Computed values

Compound, Space group, System, Method, Remark, Result
reaction Al(CH3)3* → Al(CH3)2* + CH3* on Al-terminated γ-TiAl(110) precovered with 3.7 CH3CH(CH3)O per nm², -, 1.37 nm² surface supercell, harmonic transition-state theory on r2SCAN+rVV10//rev-vdW-DF2, "the same calculation in rev-vdW-DF2 missed its lab check on clean surfaces' barriers; the layer rearranges into a higher form than its reference, and a lower one may exist; the search may have missed a lower arrangement of the layer; the barrier may be far too high, as the top wasn't joined to the reactant; no saddle, as the path falls straight to the products; the slab's lower magnetic state isn't used", "log₁₀(k_−1/s⁻¹), reverse step, per site with θ = 1 for each reacting adsorbate, T = 300 °C -0.7; log10 of the reactive sticking coefficient at 300 °C, neglecting site blocking by the layer -6.8"
cubic ruthenium monosilicide (RuSi), Pm-3m, "iron on the silicon site, element-rich limits at μ_i = μ_i(pure element) or where a vacancy formation energy reaches zero, other compounds neglected", r2SCAN, not checked against measurements, "solution energy of Fe under Ru-rich conditions, relative to bulk Fe 0.34 eV; solution energy of Fe under Si-rich conditions, relative to bulk Fe 0.61 eV"
gaseous POBr2, -, name: dibromooxophosphorus, G0W0@ωB97X-D3(BJ)//ωB97X-D3(BJ), not checked against measurements, "ionization energy of occupied level 13, counted from the highest, degenerate levels grouped 15.1 eV; ionization energy of occupied level 14, counted from the highest, degenerate levels grouped 15.2 eV; ionization energy of occupied level 15, counted from the highest, degenerate levels grouped 18.5 eV; ionization energy of occupied level 16, counted from the highest, degenerate levels grouped 19.1 eV; ionization energy of occupied level 17, counted from the highest, degenerate levels grouped 25.0 eV; ionization energy of occupied level 18, counted from the highest, degenerate levels grouped 25.8 eV"
amorphous oxide of In and Zn in the atomic ratio 1:5, -, "Zn atom (bonded to 3 O and 1 H; to 3 O without the defect; 1.64 Å from the defect) at interstitial H (charge -1; as H on metal; nearest metals Zn at 1.6 Å, Zn at 1.6 Å, Zn at 2.6 Å, Zn at 2.7 Å and Zn at 2.9 Å)", HSE06 on r2SCAN geometries, "such values missed their lab check; a learned potential made the glass; the structure isn't a minimum in HSE06; usually not the lowest form at this charge; includes a lasting rearrangement of the glass; the sign means little, as η is near 1", C_Q (e²qQ/h) of ⁶⁷Zn -12.0 MHz
the aqueous cleavage of the Si-N bond of Si(NH2)2(OH)-NH2 (a cluster model of silicon nitride) by F⁻, -, "3 further explicit waters, etchant at 1 mol/L, associative path", r2SCAN-D4/SMD//B3LYP-D4, this method missed its lab check, "ΔG(INT3, adduct) vs. separated reactants at 25 °C 22.1 kJ/mol"
diffusion of the pair of substitutional Al and a vacancy on Ti sites along the Σ5 (001) twist grain boundary in rock-salt TiN, -, -, PBEsol, not checked against measurements, defect formation energy at the boundary minus that of the same defect in bulk TiN -1.22 eV
amorphous In-Ga oxide (In:Ga = 1:5), -, "O atom (bonded to 3 Ga; 3.06 Å from the defect) at an O vacancy (charge +2; the missing O was bonded to 1 In and 2 Ga; nearest metals Ga at 1.9 Å, In at 2.2 Å, Ga at 2.3 Å, Ga at 3.2 Å and Ga at 3.3 Å)", r2SCAN, "not checked against measurements; a learned potential made the glass; without the cell's charged background, about 0.2 eV higher per unit of positive charge; with the core hole its sign may differ", initial-state O 1s core-level binding energy shift relative to the O average in the defect-free film 0.31 eV; initial-state oxygen 1s core-electron binding energy minus that of the same atom without the defect 0.15 eV
clean monoclinic HfO₂(-111) surface, -, "S atom (in CH3S; bonded to C, and to 2 Hf of the surface; accepting an H bond from O) of reacted MeSH (split into CH3S (on Hf) and H (on O)), adsorption density 0.76 nm⁻²", HSE06 ΔSCF on r2SCAN+rVV10 geometries, "its lab check passed, but had no case like this; other products may be lower", "S 2p3/2 core-level binding energy (CLBE, from the surface's pre-adsorption vacuum level, aligned to one measured peak) 166.80 eV"
cubic nickel monoaluminide (NiAl), Pm-3m, "off-center F_Ni paired with off-center O_Ni, CsCl structure type, 108-site cell, pair separation 2.57 Å (site separation 2.86 Å), no common host neighbour, F with 4 Al neighbours, O with 4 Al and 1 Ni neighbours", RPBE on rescaled r2SCAN geometries, "not checked against measurements; may include binding to the vacancies beside the guests; the interaction reaches far, so further shells and periodic images may matter", binding energy (positive for attraction) 0.989 eV
PtAl2, Fm-3m, "interstitial B, most stable site, B takes a site of Pt and pushes that atom out, B next to 8 Al, host Pt displaced off the lattice sites, B taken from α-rhombohedral B", r2SCAN, "not checked against measurements; the lowest interstitial has a host atom off its site, which may take a high barrier to reach; in the undisturbed crystal it would dissolve less, bind to vacancies much more strongly and perhaps move faster", E_sol (no ZPE) 1.47 eV
gaseous Fe(dmbd)(CO)2, -, "name: dicarbonyl(2,3-dimethylbutadiene)iron", G0W0@ωB97X-D3(BJ)//ωB97X-D3(BJ), not checked against measurements; a ground state's spin is unsure, "ionization energy of occupied level 31, counted from the highest, degenerate levels grouped 22.7 eV; ionization energy of occupied level 32, counted from the highest, degenerate levels grouped 23.9 eV; ionization energy of occupied level 33, counted from the highest, degenerate levels grouped 26.1 eV; ionization energy of occupied level 34, counted from the highest, degenerate levels grouped 34.7 eV"
rocksalt magnesium oxide, -, "sulfur on the oxygen site, charge +1, spin 1/2, about D2h symmetry", PBEsol on HSE06 geometries, -, sum of Mg atomic spin populations 0.03 electrons; sum of O atomic spin populations 0.62 electrons; sum of S atomic spin populations 0.34 electrons
A-type lanthanum oxide, -, aluminum on the lanthanum site, r2SCAN with HSE06 band edges, a further charge may be stable, lowest stable charge state -1 e
wurtzite gallium nitride, -, "pair made of germanium on the gallium site and a nitrogen vacancy, charge +1, spin 1/2, about C3v symmetry, nucleus: N with 4 Ga at 1.94 to 1.95 Å, 4.93 Å from the atom with the most spin, mean of 3 alike", HSE06, -, ¹⁴N isotropic hyperfine coupling constant 15.4 MHz; nitrogen-14 anisotropic hyperfine parameter (A∥ − a)/2 1.92 MHz; ¹⁴N nuclear quadrupole coupling constant 0.42 MHz; asymmetry parameter η 0.03; net spin within the atom's Voronoi cell 0.041 electrons; atomic s spin population ρ_s (PAW sphere) 0.005 electrons
interstitial hydrogen in amorphous indium gallium zinc oxide (In:Ga:Zn = 3:1:1), -, -, HSE06 (relaxed in HSE06) + transition-state theory with r2SCAN prefactors, "a learned potential made the glass; the activation energy is too high, to judge by measurements", "standard deviation among samples of the activation energy of the defect diffusivity D, charge +1, 100 to 400 °C 0.11 eV"
4H-SiC, P63mc, "C on Si's site next to a vacancy of Si, on the hexagonal site of Si and the quasi-cubic site of Si, net spin 2 μB at charge 0 and 3 μB at charge -1, in a metastable form at charge 0", HSE06 + one-dimensional multiphonon theory, "may be a broken-symmetry spin state; the spin is unsure; other routes probably dominate; such values missed their lab check badly, and real capture can be far faster", "hole capture cross section by direct multiphonon emission at room temperature for the defect in charge state -1 1.4e-19 cm²; hole capture cross section by direct multiphonon emission at 150 K for the defect in charge state -1 1.7e-19 cm²; hole capture cross section by direct multiphonon emission at 450 K for the defect in charge state -1 2.3e-19 cm²; nonradiative hole capture coefficient at room temperature, direct multiphonon emission, for a centre initially in charge state -1 1.3e-12 cm³/s; E_a of the hole-capture cross-section σ_p(T) around 300 K (initial charge state q = -1) 0.01 eV"
amorphous In-Zn oxide (In:Zn = 1:2), -, "O atom (bonded to 2 In and 1 Zn; to 2 In and 2 Zn without the defect; 1.61 Å from the defect) at interstitial H (charge +1; as a hydroxyl; nearest metals Zn at 2.3 Å, In at 2.7 Å, Zn at 2.8 Å, In at 2.9 Å and Zn at 3.0 Å)", HSE06 on r2SCAN geometries, such values missed their lab check; a learned potential made the glass; includes a lasting rearrangement of the glass, ¹⁷O quadrupolar coupling constant C_Q 3.64 MHz
cubic gallium arsenide (GaAs), F-43m, "substitutional Ge on the Ga site at the As core of the Lomer edge dislocation, Burgers vector 1/2⟨110⟩, line along ⟨110⟩, glide plane (001), core structure: 5/7 ring, one defect per 16.0 Å of line", HSE06 on r2SCAN geometries, "the same calculation in r2SCAN missed its lab check in Si; includes the potential of a charged line, which depends on the cell; the crystal between the cell's cores is strongly sheared", "defect–dislocation binding energy at E_F = E_V + 0.28 eV, positive for attraction 0.05 eV; defect–dislocation binding energy at E_F = E_V + 0.69 eV, positive for attraction 0.05 eV"
amorphous In₂O₃ (a-In₂O₃), -, "In atom (bonded to 7 O; to 6 O without the defect; 2.60 Å from the defect) at interstitial H (charge -1; as a hydroxyl; nearest metals In at 2.6 Å, In at 2.7 Å, In at 2.8 Å, In at 2.8 Å and In at 2.9 Å)", HSE06 on r2SCAN geometries, "such values missed their lab check, which had only other elements; a learned potential made the glass; metals trap two of the electrons, and in HSE06 such forms are almost never as stable as charge +1; includes a lasting rearrangement of the glass", QCC C_Q for In-115 196 MHz
non-crystalline Hf₂Si₂O₅N₂, -, "reaction Si-O + HBr → Si-Br + H-O of one molecule with one Si-O bond, at a 1.68 Å bond chosen as representative, where the Si under attack is bound to 2 O and 2 N and the departing O to 1 Si and 2 Hf, that O having back bonds at 92° and 127° to the bond", rev-vdW-DF2 on r2SCAN+rVV10 geometries, the same calculation in r2SCAN+rVV10 missed its lab check on reaction energies; a learned potential made the glass; other bonds change too; the search is unsure in glasses with a metal; the molecule falls apart with no barrier; the attacked bond doesn't fully break, energy of the product minus that of the free molecule plus the empty glass 1.00 eV
excess Rh atom in non-crystalline TeO₂, -, "net charge +3, Fermi energy at midgap, cell average over ground-state sites", PBEsol on r2SCAN geometries, not checked against measurements; a learned potential made the glass, insertion energy relative to bulk Rh 1.75 eV; E_sol (ref. free Rh atom) -4.92 eV
Al(CH₃CH(CH₂)CH₃)3* + CuI* → Al(CH₃CH(CH₂)CH₃)3I* + Cu* on the Al/Cu-terminated (101) surface of θ-CuAl₂, -, -, RPBE//rev-vdW-DF2, "only an estimate, as no saddle converged", transition-state energy relative to the separately adsorbed reactants 0.28 eV
monoclinic zirconia, -, "pair made of hafnium on the zirconium site and yttrium on the zirconium site, charge +1, spin 1, about C1 symmetry, nucleus: Y with 7 O at 2.17 to 2.37 Å, part of the defect, 2.37 Å from the atom with the most spin", DD-PBE0 on HSE06 geometries, -, net spin within the atom's Voronoi cell -0.006 electrons
isolated slab with 6 metal-atom layers built from bulk P21/c Hf₀.₅Zr₀.₅O₂ in the (001) orientation, -, "Hf and Zr in alternate planes, 2×1 cell, bare, doped with 1 Ta for Hf and 1 N for O per 53 Å² cell, dopants in the second cation layer at the face with the lower vacuum level before doping", one-shot HSE06 on r2SCAN+rVV10 orbitals and geometries, not checked against measurements; the k-mesh can miss a band edge, "I_P at the higher-vacuum-level face (pre-doping) 8.74 eV; IP (face with the lower vacuum level prior to doping) 8.05 eV; electron affinity at the face with the higher vacuum level before doping 3.50 eV; EA, face with the lower undoped vacuum level 2.81 eV; computed VBM–CBM gap (counting any surface states) 5.2 eV"
monoclinic gallium oxide, -, "pair made of germanium on the gallium site and nitrogen on the oxygen site, lowest-energy configuration for each charge state", HSE06, the supercell may bias an open shell's anisotropy; not checked against measurements, "lowest eigenvalue of the elastic dipole tensor in charge state +1, with the Fermi level at the VBM (positive for lattice expansion) -1.9 eV; intermediate principal value of the elastic dipole tensor (positive = expansive) for charge state +1, Fermi level at the VBM 1.9 eV; maximum eigenvalue of the elastic dipole tensor P_ij for q = +1 and E_F = E_VBM (positive = expansive) 2.8 eV"
amorphous In-Zn oxide (In:Zn = 2:1), -, "O atom (bonded to 3 In and 1 Zn at 2.05 to 2.27 Å), defect-free, quenched sample 4", r2SCAN with semicore states, such values missed their lab check; a learned potential made the glass, ¹⁷O quadrupolar coupling constant C_Q 3.64 MHz
cubic tungsten mononitride (WN), Pm-3m, cadmium on the tungsten site, PBEsol on r2SCAN geometries, not checked against measurements, solution energy of Cd relative to bulk Cd and bulk W 4.35 eV
wurtzite aluminum nitride, P6₃mc, "pair made of hafnium on the aluminum site and zirconium on the aluminum site, charge +1, spin 1/2, about C1 symmetry, nucleus: Al with 4 N at 1.86 to 1.90 Å, 3.15 Å from the atom with the most spin", DD-PBE0 on HSE06 geometries, the isotropic part lacks core polarization, a_iso(²⁷Al) 12.8 MHz; ²⁷Al anisotropic hyperfine constant b (A∥ = a + 2b) 0.78 MHz
the reaction H2O* → OH* + H* on Ru(10-15) precovered with 5.9 C2H5 per nm², -, 1.35 nm² cell, optB88-vdW//rev-vdW-DF2, the same calculation in rev-vdW-DF2 missed its lab check on clean surfaces' barriers; the layer has a lower arrangement that the search missed; the search may have missed a lower arrangement of the layer; any barrier to entering the layer is left out, E_TS − E(gas-phase reactant) 0.35 eV
SiI2 adsorbed on Si-terminated HfSi(210) (axes b < c < a), -, -, optB88-vdW//rev-vdW-DF2, the same calculation in rev-vdW-DF2 missed its lab check on binding energies, "harmonic-oscillator adsorption free energy at 10 Pa, 200 °C -1.84 eV; harmonic-oscillator adsorption free energy at 10 Pa, 300 °C -1.58 eV; harmonic-oscillator adsorption free energy at 10 Pa, 400 °C -1.32 eV"
ordered Hf₀.₅Zr₀.₅O₂, Pc, "pair made of gallium on the hafnium site and tantalum on the hafnium site, polar orthorhombic phase, Hf and Zr in alternate (001) planes, charge -1, spin 1/2, about C1 symmetry, nucleus: O with 1 Ta at 2.11 Å, 2 Zr at 2.13 to 2.26 Å and 1 Hf at 2.27 Å, 2.11 Å from the atom with the most spin", r2SCAN on HSE06 geometries, in a test radical the isotropic part was over 25% off the all-electron value, isotropic hyperfine parameter a for ¹⁷O -2.34 MHz; ¹⁷O dipolar hyperfine coupling T (A∥ = a_iso + 2T) -3.20 MHz
RhSi, Pnma, "Os on Si's site, rich limits set by the pure elements or spontaneous vacancies, ignoring other compounds", r2SCAN, not checked against measurements, "solution energy of Os under Rh-rich conditions, relative to bulk Os 2.77 eV; solution energy of Os under Si-rich conditions, relative to bulk Os 4.46 eV"